Computed values

When triclinic AgGaGeS3Se (space group P1, triclinic) (using the NaGaGeSeS3 cell parameters) is calculated with r2SCANh, the calculated VBM–CBM gap is 2.49 eV.

We ran N12 on monoclinic Cd4S3Te (space group Cm, monoclinic) (-1.5% uniaxial deformation along [100]) and found that its calculated VBM–CBM gap is 0.63 eV.